Simulation summary

With r2SCAN, we obtain for Pd4Se (palladium selenide) (space group P-421c, No. 114) a DOS at the Fermi level of 0.45 per eV per atom.

With r2SCAN, we obtain for EuNpO4(OH)·H2O (space group P-1, No. 2) a ρλ along the worst axis of 610 ×10⁻¹⁶ Ω m² and a current spin polarisation P of 100 %.

Calculations on In2Se2S (space group I41md, No. 109) with GW (G0W0 from r²SCAN) yield a calculated minimum vertical gap between the valence and conduction bands of 2.86 eV, a renormalisation factor Z at the valence-band maximum of 0.76, a quasiparticle residue at the bottom of the conduction band of 0.80, a calculated band gap with SOC of 2.81 eV and a calculated direct band gap with SOC of 2.81 eV.

Calculations on the Sc-Rh-Pt compound Sc4RhPt5 (space group C2/m, No. 12) with r2SCAN yield a R at λ = 450 nm of 45 %, a R at λ = 550 nm of 52 %, a R at λ = 633 nm of 54 % and a R at λ = 650 nm of 54 %.

Calculations on Tl3Y3SnS8 (space group R-3m) with r²SCAN+rVV10 shifted to the HSE06 gap yield a calculated optical absorption onset relative to E_g of 1.03 eV, a direct absorption edge (α = 10 μm⁻¹) of 3.52 eV, a coefficient of direct absorption for 589 nm light of 0.76 per μm and a η_max of an ideal 0.5 μm thick solar cell (direct transitions only) of 5.9 %.

With r2SCAN, we obtain for the Hf-Zn-In compound Hf2Zn2In (space group Cmmm, No. 65) a Re(ε) at 633 nm of 3.4 and an imaginary part of the dielectric constant at a wavelength of 633 nm of 21.

Calculations on the Ti-Ni-Al compound Ti6NiAl2 (space group P-62m, No. 189) with r2SCAN yield a shear modulus μ of 73.7 GPa, a Young's modulus of 186 GPa, a Poisson's coefficient ν of 0.26, a crystal density of 4.57 g/cm^3, a modulus of hydrostatic compression of 130 GPa and a universal elastic anisotropy index of 0.02.

Calculations on YPt3Al2 (space group P63/mmc) with r2SCAN yield an average Bader charge of Y of 1.86 e, an average Bader charge of Pt of -1.98 e and an average Bader charge of Al of 2.04 e.

With r2SCAN, we obtain for La2NiCu5 (space group Cmcm) a R at λ = 450 nm of 54 %, a R at λ = 550 nm of 56 %, a R at λ = 633 nm of 61 % and a R at λ = 650 nm of 61 %.

With r²SCAN shifted to the HSE06 gap, we obtain for Rb2InRhO4 (space group P-3m1) a long-wavelength refractive index of 2.14, an electronic part of the relative permittivity (ε_el) of 4.56, a real refractive index (589 nm) of 2.23, a Δn(λ → ∞) of 0.236, a birefringence at 589 nm of 0.304 and a ν_d of 14.

Calculations on Ca6As3P (space group P21/c) with r²SCAN+rVV10 yield an energy separation between the two highest valence bands of 0.00 eV.

Calculations on Mg6MnS8 (magnesium manganese sulfide) (space group Fm-3m, No. 225) with r2SCAN yield a 11 component of the elastic stiffness tensor in Voigt notation of 136 GPa, a 12 component of the elastic stiffness tensor in Voigt notation of 38.1 GPa and a 44 component of the elastic stiffness tensor in Voigt notation of 47.1 GPa.

With r2SCAN, we obtain for the Nb-Pd-Al compound NbPd5Al (space group P4/mmm, No. 123) an interband part of Im ε(ω) at a photon energy of 0.5 eV of 24, an interband part of Im ε(ω) at a photon energy of 0.75 eV of 26, an interband part of Im ε(ω) at a photon energy of 1 eV of 31, an interband part of Im ε(ω) at a photon energy of 1.25 eV of 24, an interband part of Im ε(ω) at a photon energy of 1.5 eV of 23 and an interband part of Im ε(ω) at a photon energy of 2 eV of 37.

With r²SCAN+U, we obtain for Sr4FeOsO8 (strontium iron osmium oxide) (space group Cmmm, No. 65) an absolute value of the spin moment μ_S at the Fe site (SOC included) of 3.93 Bohr magnetons and an absolute value of the spin moment μ_S at the Os site (SOC included) of 1.23 Bohr magnetons.

Calculations on CaAl2Cl8 (calcium aluminum chloride) (space group I41/acd, No. 142) with r²SCAN + spin-orbit coupling yield a valence-band spin-splitting energy of 0.00 meV, a linear spin-splitting coefficient for holes of 0.00 eV Å, a conduction-band spin splitting of 0.00 meV and a linear spin-splitting coefficient of the conduction band of 0.00 eV Å.

Calculations on K3Mg2HgF9 (potassium magnesium mercury fluoride) (space group P-3m1, No. 164) with r2SCAN yield a number of 3p electrons per potassium atom in filled states of 6.0, an occupied K 3p band center relative to the valence band maximum of -10.54 eV, a number of 5d electrons per mercury atom in filled states of 9.9, an occupied Hg 5d band center relative to the valence band maximum of -3.49 eV, a number of 2p electrons per fluorine atom in filled states of 5.8 and an occupied F 2p band center relative to the valence band maximum of -1.99 eV.